{"compound": "rhombohedral TaNi4Al3", "space_group": "R-3m", "method": "r2SCAN", "distance between the nearest nickel and aluminum atoms [Å]": 2.50, "distance between the nearest tantalum and nickel atoms [Å]": 2.54}
{"compound": "tetragonal Sc2AgAu", "space_group": "P4/mmm", "method": "r2SCAN", "unscreened free-carrier plasma energy ħω_p [eV]": 5.24, "minimum unscreened plasma energy over polarizations [eV]": 5.10, "lowest plasmon energy [eV]": 11.58, "−Re(ε)/Im(ε) at a wavelength of 633 nm": 0.47, "solar absorptance at zero transmittance [%]": 42, "visible light transmission (VLT) through a 10 nm film [%]": 57}
{"compound": "tetragonal VIr5Ga4", "space_group": "P4/mmm", "method": "r2SCAN", "volume [Å^3/atom]": 14}
{"compound": "Lu2W3O12", "space_group": "C2/c", "method": "r2SCAN", "distance between the nearest tungsten and oxygen atoms [Å]": 1.75, "distance between the nearest lutetium and oxygen atoms [Å]": 2.25}
{"compound": "orthorhombic CoO2", "space_group": "Pnnm", "method": "r2SCAN+U", "ΔHf [eV/atom]": -0.9}
{"compound": "monoclinic Ca4Pd2Au5", "space_group": "P2/m", "method": "r2SCAN", "volume [Å^3/atom]": 22}
{"compound": "orthorhombic Cu8Zn2Al", "space_group": "Immm", "method": "r2SCAN", "absorption cross section per unit volume of a small sphere in water from 400 to 700 nm [μm²/μm³]": 28, "absorption cross section per unit volume of a small sphere in water from 700 to 1350 nm [μm²/μm³]": 1.1}
{"compound": "rhombohedral Fr2HCl", "space_group": "R-3m", "method": "r2SCAN+rVV10", "average electron effective mass [m_e]": 0.47}
{"compound": "tetragonal Tl4VSe4", "space_group": "I-42m", "method": "r2SCAN+rVV10", "occupation n_6s per Tl atom": 1.8, "occupied Tl 6s band center relative to the Fermi level [eV]": -5.51, "occupation n_6p per Tl atom": 1.0, "occupation n_3d per V atom": 3.7, "occupied V 3d band center relative to the Fermi level [eV]": -2.41, "occupation n_4p per Se atom": 4.5}
{"compound": "orthorhombic Ag3Au3In2", "space_group": "Pmmm", "method": "r2SCAN", "real part of the dielectric constant at a wavelength of 633 nm": -20, "imaginary part of the dielectric function at 633 nm": 12}
{"compound": "RbInP2S7", "space_group": "C2", "method": "r2SCAN+rVV10", "ΔHf [eV/atom]": -0.7}
{"compound": "hexagonal CaPt4Al6", "space_group": "P-6m2", "method": "r2SCAN", "single-crystal elastic constant C11 [GPa]": 198, "single-crystal elastic constant C12 [GPa]": 116, "single-crystal elastic constant C13 [GPa]": 120, "single-crystal elastic constant C33 [GPa]": 185, "single-crystal elastic constant C44 [GPa]": 56.5}